DFT results

| crystal | space group | theory | shear modulus μ [GPa] | Young's modulus (Y) [GPa] |
|---|---|---|---|---|
| orthorhombic As₂B₆P | Fddd, No. 70 | r²SCAN+rVV10 | 59 | 138 |
| hexagonal NdPdSn | P6̄2m, No. 189 | r2SCAN | 45 | 117 |
| rhombohedral bismuth indate | R3c, No. 161 | r2SCAN | 31 | 84 |
| tetragonal AgAlMg₂Te₄ | I4̄, No. 82 | r²SCAN+rVV10 | 15 | 39 |